[DFT-LDA] trigonal MoN₄Ta₂W in P3m1, neutral tantalum-on-molybdenum antisite defect (TaMo), 32-atom cell: density of states within about 0.4 eV of the Fermi level = 0.286 states/eV per atom